Computed values

Within r²SCAN with a full core hole, an O atom (of a hydroxyl; neighbours Ga at 1.95 Å (which has 4 O), In at 2.24 Å (6 O), In at 2.57 Å (5 O); H at 0.969 Å; 0.97 Å from the defect) at interstitial H (charge +1; as a hydroxyl; nearest metals Ga at 2.5 Å, In at 2.6 Å, In at 2.8 Å, Zn at 2.8 Å and Ga at 2.8 Å) in amorphous InGaZnO4 (a-InGaZnO4) (convolved with a 1 eV broadening function, energies calibrated on the observed peak of ZnO) (remark: not checked against measurements; a learned potential made the glass) is found to have an absolute height of the 1st of 3 peaks in the oxygen K-edge absorption spectrum of 1.67 Mb, an O K-edge absorption cross section at the 2nd of 3 peaks of 1.07 Mb and an O K-edge absorption cross section at the 3rd of 3 peaks of 0.49 Mb.